First-principles data

compound & space group & method & bulk modulus B [GPa] \\
\hline
Ba2GaTaO6 & P4/mmm, no. 123 & MACE-MPA-0 (machine-learned potential) & 141 \\
CoPtSi2Ge2 & R-3m, no. 166 & PET-OMat-S (machine-learned potential) & 128 \\